CH3N(CH2)NH2 adsorbed on Ir(111) was studied in rev-vdW-DF2, where its shortest bond from adsorbate C to surface Ir equals 2.09 Å, its shortest bond from adsorbate N to surface Ir equals 2.13 Å, its longest C-N bond length within the adsorbate equals 1.50 Å and its N-N bond length within the adsorbate equals 1.47 Å.